Computed values

At the optB88-vdW level, BiZrHf [I4mm, no. 107] shows a DOS within ~0.4 eV of E_F of 0.750 states/eV per atom.
At the r2SCAN level, Al_Ga (5-fold site) in Ga6Tb [P4/nbm, no. 125] (1 in every 24 substituted) (remark: doubtful: the cells may be in different spin or electronic states, so their differences needn't come from the stated change) shows a DOS within ~0.4 eV of E_F of 0.457 states/eV per atom, a degree of spin polarisation around E_F of -62.17 %, a cell spin magnetic moment of 23.86 Bohr magnetons and a largest on-site spin moment of 5.837 Bohr magnetons.
At the HISS level, Co_Ir in AlIrFeMn [R3m, no. 160] (1 in every 8 substituted) shows a DOS within ~0.4 eV of E_F of 0.289 states/eV per atom, a degree of spin polarisation around E_F of -6.06 %, a cell spin magnetic moment of 19.4 Bohr magnetons and a largest on-site spin moment of 4.152 Bohr magnetons.
At the r2SCAN+D3(BJ) level, neutral Mo_Ti (site 1 of 2) in MoWTi2S8 [Pmm2, no. 25] (cell size N_atoms = 24) shows a DOS within ~0.4 eV of E_F of 0.472 states/eV per atom.
According to r2SCAN, Ba7Bi3O2 [I4/mmm] has a DOS within ~0.4 eV of E_F of 0.465 states/eV per atom.
At the SG4 level, neutral Sb_i in Ga3In3P4Sb2 [P1, no. 1] (cell size N_atoms = 36) shows a DOS within ~0.4 eV of E_F of 0.152 states/eV per atom.
According to HISS, Pd12Ti3Zr [P-3m1, no. 164] has a DOS within ~0.4 eV of E_F of 0.228 states/eV per atom and an excess enthalpy over a mechanical mixture of P63/mmc TiPd3 and P63/mmc ZrPd3 of 8.679 meV/atom.
According to HSE06, a neutral Pt vacancy in Mg3Y3Pt2Cu [P31m] (27-atom cell) has a DOS within ~0.4 eV of E_F of 0.584 states/eV per atom.
According to PBEsol, Sn4InPd3Sr2 [P-4m2, no. 115] has a DOS within ~0.4 eV of E_F of 0.433 states/eV per atom.
At the HSE06 level, neutral V_Cu in AlCuSc2 [P4/mmm, no. 123] (cell size N_atoms = 32) shows a DOS within ~0.4 eV of E_F of 0.531 states/eV per atom.
According to HSE06, Ga2Fe3Si4 [Cmcm, no. 63] has a DOS within ~0.4 eV of E_F of 0.139 states/eV per atom.
According to r2SCAN+SOC, Al_Ge in CoTiGe [Pnma, no. 62] (1 in every 8 substituted) has a DOS within ~0.4 eV of E_F of 0.690 states/eV per atom.
According to r2SCAN, W_Sc (3-fold site) in GaSc4N3 [P6_3/mmc, no. 194] (doped with 3.12% tungsten) has a DOS within ~0.4 eV of E_F of 0.204 states/eV per atom.
At the PBEsol level, Hf_Ta (site 1 of 4) in Nb2Ta8C5 [P-1, no. 2] (1 in every 16 substituted) shows a DOS within ~0.4 eV of E_F of 0.366 states/eV per atom.
According to r2SCAN+rVV10+SOC, Sn2Mg2Ca2Ba [R-3m, no. 166] has a DOS within ~0.4 eV of E_F of 0.215 states/eV per atom.
According to PBEsol, neutral V_Rb in PdKRb2F6 [I4/m, no. 87] (cell size N_atoms = 30) has a DOS within ~0.4 eV of E_F of 0.374 states/eV per atom.
At the PBEsol level, Cu2Ag5 [C2/m, no. 12] shows a DOS within ~0.4 eV of E_F of 0.268 states/eV per atom.
According to optB86b-vdW, In_Ru in WC-type ruthenium monoboride (1 in every 18 substituted) has a DOS within ~0.4 eV of E_F of 0.340 states/eV per atom.
At the r2SCAN level, Ga substituting for Al in TiMo2Al [F-43m] (1 in 16) shows a DOS within ~0.4 eV of E_F of 0.862 states/eV per atom.
According to PBEsol, Ga2Au2CaLa [C2/m, no. 12] has a DOS within ~0.4 eV of E_F of 0.641 states/eV per atom.
According to r2SCAN, neutral V_Ag (next to 2 Ag and 10 Au) in Ag3Au13 [Amm2, no. 38] (cell size N_atoms = 32) has a DOS within ~0.4 eV of E_F of 0.256 states/eV per atom.
According to r2SCAN+SOC, a neutral Ga vacancy (site 1 of 2) in InGa3N2As2 [Cmm2] (32-atom cell) has a DOS within ~0.4 eV of E_F of 0.144 states/eV per atom.
At the MS-B86bl level, neutral La_Mg (9-fold site) in ScLa3Mg4 [P4/mmm, no. 123] (cell size N_atoms = 32) shows a DOS within ~0.4 eV of E_F of 1.050 states/eV per atom.
At the HSE06 level, BiSc8SbSe6 [Cmmm, no. 65] shows a DOS within ~0.4 eV of E_F of 0.433 states/eV per atom.